First-principles data

Task: estimate the DFT-LDA result for zeta′-Au₅Sn (-4.5% biaxial strain in the (11-20) plane).
Answer: D(E) averaged from about 0.2 eV below to about 0.2 eV above EF 0.301 states/eV per atom

Task: estimate the HSE result for Mn4C (space group Pm-3m) (remark: doubtful).
Answer: lowest zone-center optical phonon frequency (negative if imaginary) 164.1 1/cm

Task: estimate the WC result for monoclinic Ti-Mg compound Ti₅Mg₂ (space group C2/m) (+0.75% uniaxial strain along [010]).
Answer: D(E) averaged from about 0.2 eV below to about 0.2 eV above EF 1.347 states/eV per atom

Q: What does r²SCAN give for hexagonal K₄Na₂AsBi (space group P6̄m2)?
A: The lowest zone-center optical phonon frequency (negative if imaginary) is 41.70 1/cm.